| Crystal | Symmetry | Case | Functional | Remark | Result |
|---|---|---|---|---|---|
| Ca5PdCu4 | P4/mmm, tetragonal | - | HISS | - | average DOS within approximately ±0.2 eV of the Fermi level 0.474 states/eV per atom |
| MnCoAl | I4mm, tetragonal | - | r2SCAN meta-GGA | doubtful: it relaxed to a cell whose proportions differ from the given one's by over 8% | average DOS within approximately ±0.2 eV of the Fermi level 0.180 states/eV per atom; average vF 8.680 10⁵ m/s; spin polarisation of the electronic states near the Fermi level 91.18 %; highest spin moment of any atom 3.629 μB; atomic orbital magnetic moment (most magnetic element) 0.016 μB |
| PrVOSe2 | C2/m, monoclinic | -1.5% biaxial strain in the (001) plane | r2SCAN meta-GGA | - | average DOS within approximately ±0.2 eV of the Fermi level 0.261 states/eV per atom; spin polarisation of the electronic states near the Fermi level 88.41 %; highest spin moment of any atom 1.898 μB |
| AuCd4 | I4/m, tetragonal | on the lattice of AuAg4 | r2SCAN+SOC | - | average DOS within approximately ±0.2 eV of the Fermi level 0.249 states/eV per atom |
| In2Si5 | R-3m | - | r2SCAN meta-GGA | doubtful | average DOS within approximately ±0.2 eV of the Fermi level 0.344 states/eV per atom |
| Nb5Te2 | I4/mmm | - | r2SCAN+D3(BJ) | - | average DOS within approximately ±0.2 eV of the Fermi level 0.852 states/eV per atom; c11 189.0 GPa; c12 82.70 GPa; c13 36.90 GPa; c33 88.89 GPa; c44 -29.61 GPa |
| Ti3C2N | Immm | at 9 GPa | revTPSS | - | average DOS within approximately ±0.2 eV of the Fermi level 0.253 states/eV per atom |
| Ba2RuCdN | P4/mmm, tetragonal | on the lattice of Ba2RuZnN | DFT-LDA | - | average DOS within approximately ±0.2 eV of the Fermi level 0.526 states/eV per atom |